First-principles data

Pt2TaS2Se4 (space group P3m1) was studied in rVV10, where its electronic density of states near the Fermi level (within about 0.2 eV) equals 0.305 states/eV per atom, its Hill-averaged shear modulus G_H equals 24.71 GPa, its modulus of elasticity (Hill average) equals 62.60 GPa, its C11 equals 135.9 GPa, its C12 equals 42.81 GPa and its C13 equals 25.30 GPa.

Ti3Si4C7 (space group R3m) (ε_biax = -1% in the (10-10) plane) was studied in DFT-PBEsol, where its calculated minimum direct band gap equals 1.066 eV.

W4Nb2TaMo (space group C2/m) was studied in DFT-PBEsol, where its bulk modulus B equals 268 GPa.

ZnY2GeO6 (space group R-3) was studied in DFT-PBEsol, where its electron band mass equals 0.49 mₑ.

Within WC, Na2KSbS2Se2 (space group Fmm2) is found to have a hole effective mass (harmonic mean over directions) of 1.181 mₑ.

Within DFT-PBEsol, GaAlSrSe4 (space group Ama2) (remark: doubtful) is found to have a hole effective mass (harmonic mean over directions) of 0.665 mₑ.

IrCoNb2Zr2Si4 (space group C222) was studied in PBEsol+SOC, where its electronic density of states near the Fermi level (within about 0.2 eV) equals 0.901 states/eV per atom, its maximum spin magnetic moment on a single atom equals 0.922 μB and its maximum magnitude of the site-projected orbital moment equals 0.075 μB.

MgSc2HfO6 (space group R-3) was studied in DFT (r2SCAN), where its heat of formation equals -3.56 eV/atom.

Within DFT (r2SCAN), HfTiSi2S8 (space group I-4m2) is found to have a crystal density of 3.703 g/cm^3, a nearest-neighbor distance averaged over all atoms of 2.194 Å, an a of 8.118 Å, a length of lattice vector c of 7.337 Å, a mean separation ⟨d⟩ between hafnium and its 8 closest neighbors of 2.634 Å and a mean separation ⟨d⟩ between titanium and its 8 closest neighbors of 2.587 Å.

Li2SnF6 (space group P-31m) was studied in DFT (r2SCAN), where its volume equals 10.6 Å³ per atom.

Within PET-OMat-S (machine-learned potential), Sn2AgSb3 (space group Cc) is found to have a volume of 35.4 Å³ per atom.

Si2CN4 (space group Aea2) (+1% biaxial strain in (001), no Poisson relaxation) was studied in r²SCAN+D4 (remark: without LO-TO splitting), where its highest phonon wavenumber at q = 0 (without LO–TO splitting) equals 2305 cm⁻¹.